Computed values

formula & symmetry & method & remark & energy of mixing from CsSnI3 and RbSnI3 in the Pm-3m structure [meV/atom] \\
\hline
trigonal Cs2RbSn3I9 & P-3m1, #164 & PBE+D3 & doubtful: it includes the strain energy of another functional's geometry & 0.063 \\